DFT results

Crystal	Case	Functional	Remark	Result
cobalt at the symmetric [-111] tilt boundary Σ7 (321) of bcc tungsten	1.06 solute atoms/nm²	DFT-PBEsol	the same calculation in r2SCAN missed its lab check	E_seg at the most stable site (reference: most stable site in bulk W, negative = bound) -1.36 eV
amorphous In2O3	O atom (bonded to 3 In; 2.93 Å from the defect) at an O vacancy holding one H (charge +1; as H on metal; the missing O was bonded to 3 In; nearest metals In at 2.2 Å, In at 2.2 Å, In at 2.3 Å, In at 3.8 Å and In at 3.8 Å)	HSE06 on r²SCAN geometries	such values missed their lab check; a learned potential made the glass	nuclear quadrupole coupling constant C_Q of ¹⁷O 5.35 MHz
Al2O3 (amorphous, 7.2 surface OH per nm²)	surface O atom (bonded to H and Al, and to Si of the adsorbate; 0.2 Å below the adsorbate-free surface's top heavy atom) beside intact adsorbed SiH2Cl2, 0.90 nm⁻² coverage	r²SCAN ΔSCF on r²SCAN+rVV10 geometries	its lab check passed, but had no case like this; one small patch, and a learned potential made the glass; the surface is metastable, as it has a lower form; a bond of the surface opens	O 1s core-level binding energy (CLBE, from the surface's pre-adsorption vacuum level, aligned to one measured peak) 538.39 eV; ΔE_B(O 1s) relative to the substrate line 2.36 eV; initial-state O 1s chemical shift referenced to the substrate signal 1.58 eV; final-state (screening) contribution to the O 1s binding energy shift from the substrate line 0.78 eV
corundum-type Ga2O3	Zn_Ga, charge state -1, free-carrier scattering neglected, defect concentration 1 × 10²⁰ cm⁻³, directionally averaged	HSE06 (partly with r²SCAN force constants) + T-matrix and Boltzmann transport	the same calculation in r2SCAN missed its lab check on dopants that give free carriers; the defect's scattering is probably a little low	phonon thermal conductivity at 200 K 24.0 W m⁻¹ K⁻¹; phonon thermal conductivity at 400 K 10.4 W m⁻¹ K⁻¹; phonon thermal conductivity at 600 K 6.82 W m⁻¹ K⁻¹